- MgNaKSiS4 [I222]: HSE06 (remark: doubtful: it includes the strain energy of another functional's geometry) energy relative to the composition-weighted average of Na2MgSiS4 and K2MgSiS4 in their I-42m forms 7.166 meV atom⁻¹